First-principles data

formula  symmetry  system  theory  remark  result
Ga<sub>2</sub>Zn<sub>2</sub>LaCa<sub>2</sub>(11-20) surface  #166  11.1 Å film  r2SCAN+D3(BJ)  doubtful: the cells may differ in a second way, such as a distortion that only some of them made, so their differences needn't come from the stated change  density of states within about 0.2 eV of the Fermi energy 0.640 states/eV per atom
SnIn<sub>2</sub>Au<sub>3</sub>(010) surface  #11  3.8 Å film  rev-vdW-DF2  doubtful  density of states within about 0.2 eV of the Fermi energy 0.481 states/eV per atom
Sn<sub>2</sub>SrGe<sub>2</sub>(11-20) surface  #164  9.6 Å film  DFT (LDA)  -  density of states within about 0.2 eV of the Fermi energy 0.527 states/eV per atom
RhAuSn2  P-3m1  (11-20) surface, 10.4 Å film  DFT-r2SCAN  -  density of states within about 0.2 eV of the Fermi energy 0.458 states/eV per atom
InAgCa<sub>2</sub>(110) surface  #225  7.9 Å film  DFT-HSE06  -  density of states within about 0.2 eV of the Fermi energy 0.547 states/eV per atom
SnPd<sub>2</sub>Mn(110) surface  #225  4.5 Å film  DFT-r2SCAN  -  density of states within about 0.2 eV of the Fermi energy 0.524 states/eV per atom; spin polarisation of the electronic states near the Fermi level 2.35 %; maximum site-projected spin moment 4.416 μB
PdCrAs(10-10) surface  #189  11.2 Å film  DFT-PBEsol  -  density of states within about 0.2 eV of the Fermi energy 0.511 states/eV per atom; spin polarisation of the electronic states near the Fermi level 32.59 %; maximum site-projected spin moment 3.386 μB
β-uranium disilicide(11-20) surface  -  8.0 Å film  DFT-PBEsol  -  density of states within about 0.2 eV of the Fermi energy 2.098 states/eV per atom; spin polarisation of the electronic states near the Fermi level 55.97 %; maximum site-projected spin moment 1.611 μB
B2 PdCa(110) surface  -  12.3 Å film  HISS  doubtful  density of states within about 0.2 eV of the Fermi energy 0.332 states/eV per atom
Ni<sub>2</sub>PdZr<sub>2</sub>  -  (100)-oriented slab, about 10 Å thick (on the ordered crystal's own axes), with Fe for the outermost Ni  DFT-r2SCAN  -  density of states within about 0.2 eV of the Fermi energy 0.732 states/eV per atom; spin polarisation of the electronic states near the Fermi level -15.09 %; maximum site-projected spin moment 3.111 μB
CoScGe  -  (10-10)-oriented slab, about 11 Å thick (on the ordered crystal's own axes), with Y for the outermost Sc  DFT-PBEsol  -  density of states within about 0.2 eV of the Fermi energy 0.844 states/eV per atom
orthorhombic neptunium(001) surface  -  8.3 Å film  DFT-PBEsol  -  density of states within about 0.2 eV of the Fermi energy 2.809 states/eV per atom
Ti<sub>5</sub>Ge(100) surface  #65  3.9 Å film  DFT-HSE06  -  density of states within about 0.2 eV of the Fermi energy 0.678 states/eV per atom
Ni<sub>6</sub>PdCo<sub>2</sub>(001) surface  #12  14.2 Å film  DFT-PBEsol  -  density of states within about 0.2 eV of the Fermi energy 1.369 states/eV per atom; spin polarisation of the electronic states near the Fermi level -76.45 %; maximum site-projected spin moment 1.850 μB
Ni<sub>2</sub>PtCoSi<sub>5</sub>  #156  -  TASK  -  density of states within about 0.2 eV of the Fermi energy 0.344 states/eV per atom
Sn<sub>2</sub>AgPd  #164  -  HSE03  -  density of states within about 0.2 eV of the Fermi energy 0.313 states/eV per atom; Fermi-surface average of v<sub>F</sub> 11.19 10⁵ m/s
NiCoIn<sub>2</sub>Sb<sub>2</sub>(11-20) surface  #160  4.3 Å film  DFT-PBEsol  -  density of states within about 0.2 eV of the Fermi energy 0.722 states/eV per atom
InPdBa(010) surface  #12  7.1 Å film  r2SCAN+SOC  -  density of states within about 0.2 eV of the Fermi energy 0.531 states/eV per atom
tetragonal cerium dicarbide(110) surface  #139  13.1 Å film  DFT-r2SCAN  doubtful: the average over energy may be far from the value at the Fermi level itself, and can even change the other way  density of states within about 0.2 eV of the Fermi energy 1.753 states/eV per atom
CuIr<sub>2</sub>Sc<sub>3</sub>  #65  -  vdW-DF3-opt2  -  density of states within about 0.2 eV of the Fermi energy 0.541 states/eV per atom
MnTiSc<sub>2</sub>Si<sub>2</sub>(001) surface  #115  21.1 Å film  DFT-r2SCAN  doubtful  density of states within about 0.2 eV of the Fermi energy 0.530 states/eV per atom; spin polarisation of the electronic states near the Fermi level -23.19 %; maximum site-projected spin moment 3.176 μB
Ta<sub>2</sub>TiTe<sub>4</sub>(110) surface  #12  3.5 Å film  optPBE-vdW  -  density of states within about 0.2 eV of the Fermi energy 1.043 states/eV per atom; spin polarisation of the electronic states near the Fermi level 45.27 %; maximum site-projected spin moment 1.367 μB
Pt<sub>5</sub>RhTa<sub>6</sub>(001) surface  #71  17.8 Å film  DFT-HSE06  -  density of states within about 0.2 eV of the Fermi energy 0.522 states/eV per atom
vanadium(111) surface  #227  9.9 Å film  AM05  -  density of states within about 0.2 eV of the Fermi energy 0.986 states/eV per atom